Calculated properties

| Crystal | Symmetry | System | Theory | D(E) averaged from about 0.2 eV below to about 0.2 eV above E$_{F}$ [states/eV per atom] | Strain energy [meV per atom] | Average of the two in-plane principal stresses (tension taken as positive) [GPa] |
|---|---|---|---|---|---|---|
| WNbCr$_{2}$N$_{4}$ | P3m1 | +1.6% biaxial strain in the (0001) plane, other dimensions held | DFT-PBEsol | 0.438 | 10.63 | 9.734 |